First-principles data

When In<sub>5</sub>P<sub>4</sub>Sb (space group Imm2, No. 44) (biaxial ε<sub>∥</sub> = -3.6%, (100) plane) is calculated with HISS+SOC, the volume is 26 A^3/atom.